crystal & symmetry & functional & calculated band-gap energy [eV] \\
\hline
Al2B4N5Sb & R3 & HSE06 & 3.57 \\
CdIn2SeTe3 & P1 & DD-r2SCANH & 1.87 \\
BaSrSnO4 & Cmcm & SCAN0 & 5.61 \\
AsS2 & P21 & HSE06+D3(BJ) & 1.93 \\
Rb2Au2Se3S & Amm2 & WC & 0.75 \\
Na2HgSiS4 & I-42m & MS2 & 1.71 \\
PdSnS4 & C2/m & mTASK & 1.02 \\
Mg5ZnO6 & P4/mmm & vdW-DF2 & 2.70 \\